Relaxed structures from a DFT study of S on O's site next to a vacancy of Zn in ZnO (P63mc)

They can include metastable forms, forms that only their symmetry keeps from distorting, and reference structures, such as a clean host or a free molecule. Many lattices were held, and may come from another functional. Learned potentials proposed many of the starting structures, and made any amorphous part.

A supercell with the defect (35 O, 1 S and 35 Zn atoms), relaxed in r2SCAN:
71
Lattice="1.6177 -8.4059 -5.2115 -1.6177 8.4059 -5.2115 9.7063 0 -5.2115" pbc="T T T"
O 8.108 -0.931 -13.688
Zn 8.081 0.908 -13
Zn 9.705 -1.871 -12.938
O 8.135 6.512 -11.223
O 9.46 -2.019 -11.073
O 6.384 -1.915 -11.07
O 6.467 3.741 -11.054
O 8.069 -4.734 -11.05
O 4.871 0.895 -11.02
O 8.052 0.939 -11.034
Zn 1.629 -1.032 -10.493
Zn 8.022 -0.952 -10.46
Zn 8.105 4.66 -10.474
Zn 6.469 -3.774 -10.442
Zn 9.695 -3.767 -10.425
Zn 4.795 -0.984 -10.438
Zn 3.306 1.871 -10.42
Zn 6.46 1.886 -10.404
Zn 4.85 4.688 -10.415
O 3.232 -3.718 -8.484
O 6.488 -3.706 -8.461
O 1.614 -1.016 -8.506
O 4.82 -0.927 -8.47
O 8.06 -0.883 -8.471
O 8.072 4.695 -8.506
O 8.118 -6.514 -8.421
O 9.748 -3.727 -8.434
O 0.003 1.852 -8.418
O 3.226 1.858 -8.407
O 6.443 1.89 -8.433
O 1.597 4.666 -8.412
O 4.829 4.667 -8.432
O 4.904 -6.469 -8.303
Zn 1.618 0.86 -8.238
Zn 9.686 -1.824 -8.009
Zn 6.518 -7.454 -7.776
Zn 1.596 -4.575 -7.809
Zn 4.86 -4.569 -7.777
Zn 8.094 -4.639 -7.815
Zn 6.449 -1.841 -7.828
Zn 4.86 0.917 -7.788
Zn 8.037 0.953 -7.78
Zn 0.001 3.719 -7.765
Zn 3.23 3.736 -7.774
Zn 6.479 3.765 -7.808
Zn 4.875 6.544 -7.825
Zn 3.223 -1.869 -7.719
O 1.593 6.491 -5.995
O 3.475 -2.029 -5.856
O 6.551 -1.875 -5.86
O 1.619 -4.689 -5.83
O 4.881 -4.707 -5.806
O 4.877 0.929 -5.822
O 8.093 0.9 -5.811
O 0.014 3.614 -5.792
O 3.218 3.617 -5.797
O 3.245 -7.497 -5.724
Zn 1.568 -6.525 -5.221
Zn 3.231 -3.77 -5.191
Zn 4.9 -0.95 -5.241
Zn 8.164 -0.98 -5.235
S 1.62 0.106 -5.16
Zn 6.48 1.838 -5.182
Zn 1.62 4.64 -5.239
Zn -0.031 1.773 -5.071
Zn 3.262 1.782 -5.072
O 1.623 -0.612 -3.559
O 4.884 -0.888 -3.25
O -0.047 1.928 -3.091
Zn 3.265 -1.835 -2.78
Zn 1.622 1.146 -2.459

A supercell with the defect (35 O, 1 S and 35 Zn atoms), relaxed in HSE06:
71
Lattice="1.6177 -8.4059 -5.2115 -1.6177 8.4059 -5.2115 9.7063 0 -5.2115" pbc="T T T"
O 8.106 -0.931 -13.688
Zn 8.083 0.909 -13.004
Zn 9.702 -1.875 -12.946
O 8.133 6.513 -11.213
O 9.46 -2.018 -11.082
O 6.385 -1.912 -11.069
O 6.467 3.739 -11.054
O 8.069 -4.733 -11.049
O 4.871 0.896 -11.021
O 8.054 0.938 -11.036
Zn 1.628 -1.033 -10.49
Zn 8.03 -0.954 -10.462
Zn 8.105 4.656 -10.474
Zn 6.47 -3.773 -10.444
Zn 9.695 -3.761 -10.427
Zn 4.799 -0.98 -10.437
Zn 3.308 1.875 -10.428
Zn 6.462 1.883 -10.405
Zn 4.852 4.689 -10.415
O 3.233 -3.723 -8.483
O 6.488 -3.709 -8.462
O 1.613 -1.012 -8.505
O 4.822 -0.926 -8.469
O 8.059 -0.887 -8.471
O 8.073 4.689 -8.506
O 8.117 -6.517 -8.422
O 9.746 -3.729 -8.433
O 0.002 1.852 -8.426
O 3.226 1.856 -8.415
O 6.444 1.887 -8.434
O 1.6 4.663 -8.413
O 4.832 4.665 -8.431
O 4.904 -6.472 -8.299
Zn 1.616 0.864 -8.271
Zn 9.675 -1.833 -7.996
Zn 6.519 -7.459 -7.778
Zn 1.596 -4.579 -7.81
Zn 4.862 -4.572 -7.778
Zn 8.092 -4.644 -7.817
Zn 6.448 -1.845 -7.829
Zn 4.859 0.918 -7.791
Zn 8.036 0.948 -7.782
Zn 0.002 3.717 -7.77
Zn 3.232 3.731 -7.777
Zn 6.479 3.761 -7.809
Zn 4.876 6.542 -7.826
Zn 3.226 -1.87 -7.725
O 1.592 6.491 -5.986
O 3.472 -2.025 -5.862
O 6.549 -1.875 -5.86
O 1.619 -4.684 -5.83
O 4.881 -4.703 -5.807
O 4.875 0.928 -5.824
O 8.09 0.902 -5.813
O 0.015 3.613 -5.797
O 3.217 3.617 -5.8
O 3.244 -7.495 -5.721
Zn 1.564 -6.52 -5.23
Zn 3.232 -3.762 -5.196
Zn 4.894 -0.952 -5.244
Zn 8.157 -0.975 -5.234
Zn 6.478 1.84 -5.185
Zn 1.62 4.635 -5.237
S 1.619 0.09 -5.123
Zn -0.039 1.774 -5.064
Zn 3.27 1.783 -5.066
O 1.622 -0.612 -3.547
O 4.884 -0.892 -3.25
O -0.047 1.925 -3.086
Zn 3.278 -1.845 -2.768
Zn 1.622 1.145 -2.46

A supercell with the defect (35 O, 1 S and 35 Zn atoms), relaxed in PBEsol:
71
Lattice="1.6177 -8.4059 -5.2115 -1.6177 8.4059 -5.2115 9.7063 0 -5.2115" pbc="T T T"
O 8.107 -0.931 -13.687
Zn 8.08 0.909 -13
Zn 9.703 -1.871 -12.94
O 8.132 6.509 -11.213
O 8.069 -4.732 -11.051
O 9.474 -2.009 -11.073
O 6.387 -1.917 -11.068
O 6.468 3.74 -11.054
O 4.872 0.895 -11.022
O 8.056 0.937 -11.034
Zn 1.629 -1.032 -10.491
Zn 8.027 -0.954 -10.46
Zn 8.108 4.655 -10.471
Zn 6.466 -3.778 -10.442
Zn 9.692 -3.761 -10.426
Zn 4.798 -0.982 -10.436
Zn 3.309 1.875 -10.425
Zn 6.464 1.883 -10.404
Zn 4.853 4.689 -10.414
O 3.232 -3.716 -8.481
O 6.488 -3.708 -8.462
O 1.613 -1.013 -8.502
O 4.822 -0.926 -8.469
O 8.06 -0.885 -8.472
O 8.073 4.694 -8.503
O 8.117 -6.514 -8.423
O 9.747 -3.726 -8.436
O -0.003 1.855 -8.424
O 3.229 1.861 -8.413
O 6.443 1.889 -8.434
O 1.597 4.667 -8.416
O 4.829 4.667 -8.432
O 4.902 -6.47 -8.306
Zn 1.616 0.867 -8.258
Zn 9.684 -1.825 -7.998
Zn 6.517 -7.454 -7.779
Zn 1.597 -4.578 -7.808
Zn 4.86 -4.571 -7.779
Zn 8.094 -4.639 -7.815
Zn 6.45 -1.843 -7.828
Zn 4.86 0.918 -7.788
Zn 8.038 0.952 -7.783
Zn 0.001 3.72 -7.766
Zn 3.229 3.737 -7.773
Zn 6.478 3.765 -7.809
Zn 4.875 6.544 -7.823
Zn 3.226 -1.866 -7.721
O 1.595 6.488 -5.986
O 3.462 -2.016 -5.855
O 6.549 -1.874 -5.86
O 1.619 -4.681 -5.828
O 4.882 -4.701 -5.809
O 4.872 0.929 -5.823
O 8.09 0.902 -5.814
O 0.014 3.608 -5.794
O 3.216 3.612 -5.798
O 3.244 -7.495 -5.723
Zn 1.565 -6.519 -5.226
Zn 3.235 -3.762 -5.194
Zn 8.161 -0.976 -5.233
Zn 4.898 -0.95 -5.241
S 1.62 0.083 -5.158
Zn 6.476 1.84 -5.184
Zn 1.619 4.635 -5.236
Zn -0.015 1.763 -5.074
Zn 3.246 1.771 -5.075
O 1.622 -0.615 -3.545
O 4.884 -0.889 -3.251
O -0.046 1.927 -3.093
Zn 3.268 -1.836 -2.77
Zn 1.621 1.143 -2.459

A supercell with the defect (35 O, 1 S and 35 Zn atoms), relaxed in RPBE:
71
Lattice="1.6177 -8.4059 -5.2115 -1.6177 8.4059 -5.2115 9.7063 0 -5.2115" pbc="T T T"
O 8.121 -0.947 -13.685
Zn 8.075 0.899 -13.005
Zn 9.709 -1.872 -12.896
O 8.143 6.515 -11.254
O 8.077 -4.72 -11.053
O 6.391 -1.913 -11.065
O 9.55 -1.972 -11.005
O 4.864 0.903 -11.005
O 8.056 0.939 -11.037
O 6.47 3.75 -11.045
Zn 1.628 -1.032 -10.479
Zn 8.028 -0.953 -10.461
Zn 8.114 4.676 -10.477
Zn 6.464 -3.78 -10.441
Zn 9.708 -3.771 -10.427
Zn 4.782 -0.986 -10.443
Zn 3.283 1.864 -10.392
Zn 6.466 1.889 -10.403
Zn 4.845 4.688 -10.414
O 3.234 -3.701 -8.476
O 6.487 -3.708 -8.459
O 1.613 -1.03 -8.495
O 4.804 -0.934 -8.466
O 8.058 -0.88 -8.468
O 8.074 4.709 -8.501
O 8.119 -6.505 -8.416
O 9.757 -3.729 -8.434
O 0.015 1.841 -8.387
O 3.209 1.857 -8.375
O 6.444 1.893 -8.429
O 1.59 4.67 -8.414
O 4.822 4.667 -8.43
O 4.896 -6.473 -8.327
Zn 9.715 -1.809 -8.057
Zn 1.618 0.832 -8.106
Zn 6.512 -7.441 -7.768
Zn 1.599 -4.586 -7.82
Zn 4.857 -4.579 -7.783
Zn 8.101 -4.627 -7.81
Zn 6.449 -1.838 -7.833
Zn 4.863 0.917 -7.792
Zn 8.043 0.957 -7.772
Zn 0.004 3.717 -7.751
Zn 3.219 3.748 -7.767
Zn 6.479 3.771 -7.816
Zn 4.868 6.549 -7.828
Zn 3.22 -1.867 -7.676
O 1.587 6.5 -6.026
O 6.539 -1.87 -5.858
O 1.622 -4.708 -5.836
O 4.871 -4.707 -5.805
O 3.39 -1.979 -5.786
O 4.873 0.94 -5.824
O 8.097 0.899 -5.797
O 0.02 3.615 -5.779
O 3.209 3.622 -5.791
O 3.248 -7.509 -5.746
S 1.621 0.102 -5.251
Zn 1.59 -6.542 -5.193
Zn 3.224 -3.771 -5.194
Zn 8.177 -0.992 -5.24
Zn 4.895 -0.941 -5.24
Zn 6.48 1.844 -5.18
Zn 1.619 4.667 -5.238
Zn 0.003 1.759 -5.101
Zn 3.224 1.773 -5.102
O 1.623 -0.622 -3.637
O 4.885 -0.876 -3.246
O -0.042 1.919 -3.116
Zn 3.236 -1.815 -2.828
Zn 1.621 1.116 -2.482
